Calculated properties

We ran r2SCAN on the (11-20) surface of wurtzite indium monophosphide (P6_3mc) (6.3 Å film) and found that its surface energy γ is 0.7 J/m^2. As measured, InP (F-43m) has a surface energy of 0.86 J/m² ((110) face, fracture surface energy).
When the (010) surface of M'-YTaO4 (P2/c) (16.3 Å film) is calculated with PBE (remark: doubtful: it includes the strain energy of another functional's geometry), the surface energy γ is 0.6 J/m^2.
When the (10-10) surface of hcp Mg (P63/mmc) (16.5 Å film) is calculated with PBEsol, the surface energy γ is 0.7 J/m^2. As measured, Mg (P63/mmc) has a mean surface energy of 0.79 J/m².
We ran PBEsol on the (001) surface of beta-antimony dioxide (C2/c) (11.7 Å film) and found that its surface energy γ is 1.6 J/m^2.
When the (010) surface of Ga2AlAs2Sb (Imm2) (10.3 Å film) is calculated with PBEsol+D3(BJ) (remark: doubtful: it includes the strain energy of another functional's geometry), the surface energy γ is 0.9 J/m^2.
When the (10-10) surface of TiPdGe (P-62m) (13.2 Å film) is calculated with optB88-vdW (remark: doubtful: it includes the strain energy of another functional's geometry), the surface energy γ is 1.6 J/m^2.
When the (11-20) surface of α-NaFeO2-type potassium bismuth disulfide (6.1 Å film) is calculated with LAK (remark: doubtful: it includes the strain energy of another functional's geometry), the surface energy γ is 0.6 J/m^2.
When the (010) surface of LuScAlN3 (Imm2) (4.5 Å film) is calculated with PET-OMAD-S (machine-learned potential), the surface energy γ is 0.9 J/m^2.